Calculated properties

When TmZn2 (Imma) is calculated with HSEsol, the calculated band gap is 0.00 eV. We ran PBEsol+DMFT on MgCuNi2C (P4/mmm) and found that its largest lasting moment of a d shell in the paramagnet is 0.083 μB, its largest instantaneous moment of a d shell is 0.988 μB and its mass enhancement of the quasiparticles is 1.236. We ran MACE-MPA-0 (machine-learned potential) on TiAuAl (Immm) and found that its shear modulus (Hill average) is 47.54 GPa, its Young's modulus (Hill average) is 125.3 GPa, its energy relative to the F-43m structure is -109.9 meV/atom, its Poisson's ratio (Hill average) is 0.317, its longitudinal speed of sound in a polycrystal is 4.413 km/s and its transverse speed of sound in a polycrystal is 2.282 km/s. We ran DFT (PBEsol) on ordered Ta0.5Nb1.5Ni (Fmm2) and found that its elastic Debye temperature is 351.0 K. When scandium aluminate (P2_1/m) (biaxially strained by -1.5% in the (100) plane) is calculated with hybrid DFT (HSE06), the calculated smallest direct gap is 6.926 eV. When Ru7Rh2 (P-31m) is calculated with MS0, the volume is 13.5 Å³/atom. When Ga4B2As5Sb (P3m1) is calculated with SCAN, the calculated band gap is 0.00 eV. When zinc silicate (I-42m) is calculated with DFT (PBEsol), the calculated smallest direct gap is 3.155 eV. As measured, Zn2SiO4 (willemite, R-3) has a band gap of 5.4 eV. When Ba3As5PN8O6 (P1) is calculated with DFT (r2SCAN), the volume is 14.6 Å³/atom. When SnGeSi (P3m1) (-1% biaxial strain in the (0001) plane) is calculated with DFT (PBEsol), the volume is 25.1 Å³/atom. When ordered Cd0.5Zn0.5Al2O4 (R3m) is calculated with r²SCAN+rVV10, the calculated band gap is 3.09 eV. When V4Mo (R-3m) (at 8 GPa) is calculated with DFT (r2SCAN), the density of states within about 0.2 eV of the Fermi level is 1.306 states/eV per atom. We ran DFT (r2SCAN) on ordered InP0.5As0.5 (P3m1) (ε_biax = +2.4% in the (0001) plane, all other strains zero) and found that its calculated smallest direct gap is 0.300 eV. We ran PET-OMAD-S (machine-learned potential) on Rh5Cd (P4/mmm) and found that its volume is 14.3 Å³/atom. When Ba2Sb (I4/mmm) (uniaxial strain ∥ [110]: -0.5%) is calculated with optB88-vdW (remark: doubtful), the density of states within about 0.2 eV of the Fermi level is 0.614 states/eV per atom. When Cu2SnTe3 (Imm2) (biaxially strained by +1% in the (010) plane) is calculated with PET-OMAD-S (machine-learned potential), the lowest optical phonon at the zone centre (negative if imaginary) is 41.18 cm⁻¹. We ran N12 on RbCsAg3AuSb2 (Cm) and found that its calculated smallest direct gap is 0.696 eV. When CoCN2 (P63/mmc) is calculated with DFT (PBEsol) (remark: doubtful: the cells may be in different spin or electronic states, so their differences needn't come from the stated change), the highest zone-centre vibration of the computed cell is 1938 cm⁻¹. When CsLuSTe (R3m) is calculated with PET-OMat-S (machine-learned potential), the volume is 33.1 Å³/atom. We ran SCAN on Ge4Si3C (Pm) (-3.6% biaxial strain in the (100) plane) and found that its density of states within about 0.2 eV of the Fermi level is 0.143 states/eV per atom. We ran DFT (r2SCAN) on Cs2CaGeCl6 (Fm-3m) (remark: without LO-TO splitting) and found that its highest zone-center phonon frequency is 270 cm-1. When CaZn3SeTe3 (R3m) (at 2 GPa) is calculated with DFT (r2SCAN), the lowest optical phonon at the zone centre (negative if imaginary) is 14.07 cm⁻¹, the mean electronic relative permittivity is 6.539 and the long-wavelength refractive index (mean over directions) is 2.557. When ordered Ga0.4Al0.6N (R3m) (biaxially strained by -2.4% in the (0001) plane) is calculated with DFT (r2SCAN) (remark: without LO-TO splitting), the highest zone-center phonon frequency is 879 cm-1. When ZrTi2Se6 (R-3) (biaxially strained by +4.5% in the (0001) plane) is calculated with GFN1-xTB (tight binding) (remark: doubtful: it relaxed to a cell whose proportions differ from the given one's by over 8%; without LO-TO splitting), the highest zone-center phonon frequency is 214 cm-1.